With PBEsol+DMFT, we obtain for FeNaO6I [P312] a largest lasting moment of a d shell in the paramagnet of 2.089 μB and a largest instantaneous moment of a d shell of 2.388 μB. Calculations on Ni substituting for In (site 2 of 2) in epsilon-InSe [P-6m2] (1 in 16) with PBEsol+DMFT yield a largest lasting moment of a d shell in the paramagnet of 0.727 μB and a largest instantaneous moment of a d shell of 1.058 μB. Calculations on a (100) slab of Ag2RhF8 [C2/m] (9.6 Å thin film) with PBEsol+DMFT yield a largest lasting moment of a d shell in the paramagnet of 0.899 μB, a largest instantaneous moment of a d shell of 1.423 μB and a mass enhancement of the quasiparticles of 1.373. With PBEsol+DMFT, we obtain for a sulfur-for-nitrogen substitution (S_N) (next to 3 Hf and 3 Zr) in VZr2Hf2N5 [R-3m] (1 of 20 replaced) a largest lasting moment of a d shell in the paramagnet of 2.161 μB and a largest instantaneous moment of a d shell of 2.542 μB.